{"formula": "SnSb2Te4", "sg": "R-3m", "case": "hafnium at the antimony position, 1 out of 8", "xc": "r2SCAN+rVV10+SOC", "remark": "doubtful: it includes the strain energy of another functional's geometry", "substitution energy [eV]": -1.59}